Compound, Symmetry, System, Functional, Remark, Result
Y2Pd5Cu5, Pmmm, "Ni dopant on a Pd site (next to 4 Cu, 5 Pd and 3 Y), 1 out of 10", HSE06, -, DOS near E_F (about ±0.4 eV) 0.266 states/eV per atom
Sn2Pt3S2Se8, P3m1, "neutral antisite Sn on the Se sublattice (site 1 of 8), periodic cell with 45 atoms", HSE12, "doubtful: the average over energy may be far from the value at the Fermi level itself, and can even change the other way", DOS near E_F (about ±0.4 eV) 0.089 states/eV per atom
Sn4BiTe5, R-3m, "neutral Te vacancy (site 1 of 3), 30-atom cell", mBEEF, -, DOS near E_F (about ±0.4 eV) 0.284 states/eV per atom
Pt4GaSn, P4/mmm, -, HSE06, -, DOS near E_F (about ±0.4 eV) 0.280 states/eV per atom
YPd4Zn8, C2/m, -, HSEsol, -, DOS near E_F (about ±0.4 eV) 0.365 states/eV per atom
A15 W, -, "substitutional Ti impurity (14-fold site), 6.25% Ti substitution", r2SCAN, -, DOS near E_F (about ±0.4 eV) 0.492 states/eV per atom
Hf3TiS2Se6, C2/m, "neutral antisite Se on the S sublattice, periodic cell with 36 atoms", rVV10, -, DOS near E_F (about ±0.4 eV) 0.183 states/eV per atom
Y3GeTe2, C2/m, -, HSEsol, -, DOS near E_F (about ±0.4 eV) 0.286 states/eV per atom
Pt2Si3, P63/mmc, "Co dopant on a Si site (4-fold site), 1 out of 18", r2SCAN+rVV10, -, DOS near E_F (about ±0.4 eV) 0.331 states/eV per atom
ZrTa3V8, P3m1, "neutral vanadium vacancy (site 3 of 4), periodic cell with 36 atoms", r2SCAN+SOC, -, DOS near E_F (about ±0.4 eV) 1.105 states/eV per atom
MoRu2Ni, P4/mmm, "Au dopant on a Ru site, 1 out of 16", HSE06, -, DOS near E_F (about ±0.4 eV) 0.515 states/eV per atom
PtAg5, P-6m2, "Cu substituting for Ag (site 2 of 3), 1 in 20", PBEsol, doubtful, DOS near E_F (about ±0.4 eV) 0.356 states/eV per atom
Hf3Rh4In, R-3m, "neutral Hf vacancy (8-fold site), 32-atom cell", OFR2, -, DOS near E_F (about ±0.4 eV) 0.681 states/eV per atom
L12 YTl3, -, -, PBEsol, -, DOS near E_F (about ±0.4 eV) 0.456 states/eV per atom
Ti5Ge3, P63/mcm, "Ir dopant on a Ge site, 1 out of 12", LDA, -, DOS near E_F (about ±0.4 eV) 0.846 states/eV per atom
PdSnF6, P-31c, "In dopant on a Pd site, 1 out of 6", PBEsol, -, DOS near E_F (about ±0.4 eV) 0.502 states/eV per atom
ScFeCo2Sb2, Pmn21, "Ru substituting for Fe, 1 in 4", PBEsol, -, DOS near E_F (about ±0.4 eV) 0.524 states/eV per atom; degree of spin polarisation around E_F 24.13 %; net μ_spin per cell 11.76 Bohr magnetons; largest atomic spin magnetic moment 2.860 Bohr magnetons
NbWSi3C5, P3m1, "neutral C-on-Si antisite (site 2 of 3), 40-atom cell", N12, -, DOS near E_F (about ±0.4 eV) 0.322 states/eV per atom
La2Ni4GeP3, P4mm, -, TASK, -, DOS near E_F (about ±0.4 eV) 0.468 states/eV per atom
Heusler NbRu2Al, -, "Au dopant on an Al site, 1 out of 8", PBEsol, -, DOS near E_F (about ±0.4 eV) 0.380 states/eV per atom
TiSn2, Fddd, -, r2SCAN, -, DOS near E_F (about ±0.4 eV) 0.653 states/eV per atom
RhCu2Al4, Cmmm, "neutral Al vacancy (12-fold site), 42-atom cell", PBEsol, -, DOS near E_F (about ±0.4 eV) 0.266 states/eV per atom
Ti3Pd5, P4/mmm, "Re substituting for Ti (next to 9 Pd and 5 Ti), 1 in 12", PBEsol, -, DOS near E_F (about ±0.4 eV) 0.771 states/eV per atom; degree of spin polarisation around E_F -0.51 %; net μ_spin per cell 1.225 Bohr magnetons; largest atomic spin magnetic moment 0.514 Bohr magnetons
Pd3AuBi6Sb2, R-3, "Hg dopant on an Au site, 1 out of 4", PBEsol, -, DOS near E_F (about ±0.4 eV) 0.447 states/eV per atom
ZrTa3C4, Pmmm, "neutral Ta vacancy (site 2 of 2), 32-atom cell", N12, -, DOS near E_F (about ±0.4 eV) 0.265 states/eV per atom
Sr4GaBi, C2/c, -, HSE06, -, DOS near E_F (about ±0.4 eV) 0.542 states/eV per atom
Zn, R-3m, "substitutional Cd impurity (site 1 of 2), 3.7% Cd substitution", optB88-vdW, doubtful: the result may owe much to the strain of another method's geometry, DOS near E_F (about ±0.4 eV) 0.201 states/eV per atom
BaFeO3, Pm-3m, "Co dopant on a Fe site, 12.5% Co substitution", r2SCAN, -, DOS near E_F (about ±0.4 eV) 0.221 states/eV per atom; net μ_spin per cell 29.71 Bohr magnetons; largest atomic spin magnetic moment 3.336 Bohr magnetons
Hf5Te4, I4/m, "Pt dopant on a Hf site (12-fold site), 4% Pt substitution", PBEsol, -, DOS near E_F (about ±0.4 eV) 0.541 states/eV per atom
VCrPd6, P4/mmm, "Cd dopant on a Pd site (next to 4 Cr and 8 Pd), 1 out of 24", PBEsol, -, DOS near E_F (about ±0.4 eV) 0.950 states/eV per atom; degree of spin polarisation around E_F 62.46 %; net μ_spin per cell 15.69 Bohr magnetons; largest atomic spin magnetic moment 3.169 Bohr magnetons
MnCo4In, F-43m, "neutral In vacancy, 24-atom cell", rMS-RPBEl, -, DOS near E_F (about ±0.4 eV) 0.919 states/eV per atom; degree of spin polarisation around E_F -58.83 %; largest atomic spin magnetic moment 3.787 Bohr magnetons
YMnNi4, F-43m, -, HSE06, -, DOS near E_F (about ±0.4 eV) 0.411 states/eV per atom; degree of spin polarisation around E_F -37.25 %; largest atomic spin magnetic moment 4.415 Bohr magnetons